First-principles data

crystal & space group & case & functional & remark & result & observed \\
\hline
isolated Co⁰–Tl⁰ atom pair & - & lowest-lying state found, measured from the free-atom dissociation limit & scalar-relativistic r²SCAN & not checked against measurements & interaction energy (0.8 Å apart) 468.0 eV; interaction energy (0.9 Å apart) 287.9 eV & - \\
reaction NH$_{3}$* + I* → NH$_{2}$* + HI* on Si-terminated CoSi$_{2}$(111) & - & - & harmonic transition-state theory on r²SCAN+rVV10//rev-vdW-DF2 & the same calculation in rev-vdW-DF2 missed its lab check on barriers & log10 of the forward rate constant in s⁻¹ (200 °C, per site at unit coverages) -3.9; log10 of the forward rate constant in s⁻¹ (300 °C, per site at unit coverages) -1.1; log10 of the forward rate constant in s⁻¹ (400 °C, per site at unit coverages) 1.0; log10 of the backward rate constant in s⁻¹ (300 °C, per site at unit coverages) 9.2 & - \\
PtSi (platinum monosilicide) & Pnma & (1 1 1) surface plane, outer planes as cut: Si/Pt/Si/Si at depths of 0.0/0.3/0.4/0.5 Å, axes: 5.7 × 3.6 × 6.0 Å & RPBE//rev-vdW-DF2 & not checked against measurements & work function 4.72 eV & PtSi (Pnma): work function = 5.4 eV (approximate mid-value of reported values) \\
the third transition state in the aqueous cleavage of the Si-O bond of SiF2-O in the ring SiF2O(SiH2O)3 (a cluster model of SiO2) by water & - & 3 further explicit waters, in pure water, associative path; at this point: Si-O breaks and H transfer & ωB97M-V/SMD//B3LYP-D4 & - & Si-O Wiberg bond order (bond to the leaving group) 0.38; intrinsic atomic orbital charge on the central Si 1.96 e; intrinsic atomic orbital charge on the leaving O -0.90 e & - \\
amorphous InGaZnO4 & - & 24 Ga atoms, defect-free, quenched sample 1 & r2SCAN meta-GGA & not checked against measurements; a learned potential made the glass & mean initial-state Ga 1s binding-energy shift (of the 19 bonded to 4 O, relative to the mean of all) -0.01 eV; mean initial-state Ga 1s binding-energy shift (of the 5 bonded to 5 O, relative to the mean of all) 0.03 eV & - \\
180° domain wall on (010) in ferroelectric orthorhombic Pca2_1 HfO$_{2}$ with La substituted for Hf at the wall & - & with the tetragonal pattern kept and the polar layers in register, at -1% biaxial strain across the polar axis, charge -1, defect at (0, 0, 0) of the non-polar parent's cell, one defect per 53 Å² of wall, wall moving with oxygen staying in its cation tetrahedron & LDA on r²SCAN+rVV10 geometries & not checked against measurements; the wall slides freely from some places; no true barrier, as the top lies below an end in this method; uncorrected for its images' field, which can attract the wall & barrier for the wall to step through the defect (easier direction) -0.009 eV; barrier for the wall to step through the defect (harder direction) 0.583 eV & - \\
one Zr atom on free-standing graphene with a four-atom vacancy (one C plus its three nearest neighbours removed) whose 6 rim atoms each carry one H & - & - & HSE06+rVV10 on r²SCAN+rVV10 geometries & the same calculation in r2SCAN+rVV10 missed its lab check & binding energy (at its deepest site, against the free atom, positive if bound) 3.81 eV; energy relative to the free atom (at the transition state for passing through) -3.55 eV; energy relative to an adatom on the pristine sheet (at its deepest site) -1.80 eV; energy relative to an adatom on the pristine sheet (at the transition state for passing through) -1.54 eV & - \\
Si (elemental silicon) & Fd-3m & (111) extrinsic stacking fault & PBEsol on r²SCAN geometries & not checked against measurements & fault energy 19.4 mJ/m² & - \\
the reaction BHOC(CF3)(CHC(CF3)(O))* → hfac* + BH* on Cu(111) & - & hfac: hexafluoroacetylacetonate & harmonic transition-state theory on r²SCAN+rVV10//rev-vdW-DF2 & the same calculation in rev-vdW-DF2 missed its lab check on barriers & log10 of the forward rate constant in s⁻¹ (200 °C) -1.2; log10 of the forward rate constant in s⁻¹ (300 °C) 1.5; log10 of the forward rate constant in s⁻¹ (400 °C) 3.3; log10 of the backward rate constant in s⁻¹ (300 °C, per site at unit coverages) 8.5 & - \\
amorphous WO$_{3}$ with an OH density of 4.1 nm⁻², as a model of native W oxide & - & reaction O-H* + RuCpEt(CO)2 → O-Ru(C5H5)(CO)2* + C2H6 (RuCpEt(CO)2 = dicarbonyl(cyclopentadienyl)(ethyl)ruthenium), 1.46 nm² supercell & rev-vdW-DF2//r²SCAN+rVV10 & not checked against measurements; one patch of a glass that a learned potential made & reaction energy (from the separated reactants to the adsorbed products) -1.65 eV; reaction energy (from the separated reactants to the separated products) -1.39 eV; desorption energy of the gaseous product 0.26 eV & - \\
anatase TiO2 & I41/amd & Mg on Ti's site next to a vacancy of O, charge 0, atom: O with 2 Ti at 1.88 Å and 1 Mg at 2.01 Å, 2.0 Å from the defect & r2SCAN meta-GGA & - & Bader charge of O (ground state) -1.20 e; change in the Bader charge of O (from the perfect crystal) -0.04 e & - \\
AlN(10-10) fully covered with Al-NH$_{2}$ and N-H groups (one NH$_{2}$ per top Al, one H per top N) & - & F atom (in F5W; bonded to W; accepting 2 H bonds from N; one of 4 alike) of the adsorbed product of the step N-H* + WF6 → N-WF5* + HF, adsorbed at a surface density of 1.08 × 10¹⁴ per cm² & HSE06 ΔSCF on r²SCAN+rVV10 geometries & its lab check passed, but had no case like this; the product may have lower forms & core-level F 1s binding energy (from the vacuum level of the adsorbate-free surface, calibrated to one measured line) 688.64 eV & - \\
amorphous Al$_{2}$O$_{3}$ with 7.2 OH per 100 Å² of surface & - & inhibitor layer of ethanethiol (bound by EtSH + OH* → C2H5S* + H2O), 1.11 nm² supercell & rev-vdW-DF2//r²SCAN+rVV10 & r2SCAN+rVV10 missed its lab check on layers' densities and losses; one patch of a glass that a learned potential made; the slab has a lower form & reaction energy per added molecule (from 0 to 0.9 per nm²) 0.22 eV; reaction energy per added molecule (from 0.9 to 1.8 per nm²) 0.13 eV; reaction energy per added molecule (from 1.8 to 2.7 per nm²) 0.09 eV; reaction energy per added molecule (from 2.7 to 3.6 per nm²) 0.14 eV & - \\
aqueous cleavage of the Si-Ge bond of Si(OSiH3)2(GeH3)-GeH3 (a cluster model of SiGe under its native oxide) by F⁻ & - & with 3 extra explicit water molecules and 1 M etchant, via an associative route & ωB97M-V/SMD//B3LYP-D4 & this method missed its lab check; rough, as its top isn't a saddle; ωB97M-V's barriers for Ge and SiGe are far above those from measured etch rates & Gibbs energy barrier at 25 °C (largest rise from the reactants or any minimum reached first) 42.6 kJ/mol; log10 of the Eyring rate per bond in s⁻¹ (25 °C, 1 mol/L of etchant) 5.3 & - \\
appearance of Cl⁺ from gaseous GeOCl$_{2}$ under electron impact (co-products: GeOCl + 2 e⁻) & - & - & PBE0-D3(BJ)//ωB97X-D3(BJ) & not checked against measurements & thermochemical threshold energy at 0 K 16.25 eV & - \\
gaseous BBr2I⁺ & - & doublet, cation of: dibromoiodoborane & ωB97X-D3(BJ) & - & highest Hirshfeld spin population on one Br atom 0.26; Hirshfeld spin population on the I atom 0.73 & - \\
Rh(111) with adsorbed SiH$_{4}$ and no other surface species or termination layer & - & coverage 1.01 per nm², reacted: split into SiH (on Rh) and 3 × H (on Rh), 3 Si-H bonds opened & r²SCAN+rVV10 & - & net Bader charge on the adsorbate's original atoms 0.58 e; work function change on adsorption -0.19 eV & - \\
appearance of Cl⁺ from gaseous TaH$_{2}$Cl$_{3}$ under electron impact (co-products: TaH$_{2}$Cl$_{2}$ + 2 e⁻) & - & - & ωB97M-V//ωB97X-D3(BJ) & not checked against measurements & thermochemical threshold energy at 0 K 17.06 eV & - \\
cubic (B1) Al$_{0.67}$Sc$_{0.33}$N with 12.5% Zn on the cation sublattice and 4.17% compensating vacancies on the N sublattice & - & zero external stress, random alloy modelled by one Al$_{26}$Sc$_{16}$Zn$_{6}$N$_{46}$ SQS & r²SCAN+rVV10 & - & volume per cation site 19.22 Å³ & - \\
amorphous In-Ga-Zn oxide (In:Ga:Zn = 3:1:1) & - & Zn atom (bonded to 4 O; 4.00 Å from the defect) at interstitial H (charge -1; as H on metal; nearest metals Zn at 1.7 Å, In at 1.9 Å, Zn at 2.3 Å, In at 2.7 Å and In at 3.3 Å) & r2SCAN meta-GGA & such values missed their lab check; a learned potential made the glass; usually not the lowest form at this charge; includes a lasting rearrangement of the glass & quadrupole coupling C_Q of ⁶⁷Zn 13.3 MHz; field-gradient asymmetry η 0.40 & - \\
Ti$_{5}$Si$_{3}$ (pentatitanium trisilicide) & P6$_{3}$/mcm & C in an interstitial position & LAK + defect scattering theory & not checked against measurements; only the initial slope, as a whole at.% may add far less & residual resistivity in the dilute limit (averaged over directions) 25.7 μΩ cm per at.% & - \\
monoclinic P21/c HfO$_{2}$ with 6.25% of the cation sites substituted by W and 3.12% left vacant for charge compensation & - & zero external stress, random alloy modelled by one Hf$_{29}$W$_{2}$O$_{64}$ SQS & HSE06 on r²SCAN+rVV10 geometries & not checked against measurements & calculated band gap (counting any defect levels) 3.81 eV & - \\
ZnAg$_{2}$Mg & Fm-3m & orientation-averaged, single crystal, diffuse surface scattering (p = 0) & RPBE + a Boltzmann size-effect model & not checked against measurements; its bulk resistivity comes from a calculation that missed its lab check & thin-film resistivity at 295 K (5 nm thick) 14.0 μΩ cm; thin-film resistivity at 295 K (10 nm thick) 10.0 μΩ cm; thin-film resistivity at 295 K (20 nm thick) 7.84 μΩ cm; thin-film resistivity at 295 K (50 nm thick) 6.48 μΩ cm & - \\
the gas-phase reaction Hf(OSiMe3)4 → Hf(OSiMe3)3 + OSiMe3 & - & - & a collision-limit estimate on ωB97M(2)//PBE0-D3(BJ) & not checked against measurements & log10 of an upper bound on the high-pressure rate constant in s⁻¹ (200 °C) -43.4; log10 of an upper bound on the high-pressure rate constant in s⁻¹ (300 °C) -32.1; log10 of an upper bound on the high-pressure rate constant in s⁻¹ (400 °C) -24.2 & - \\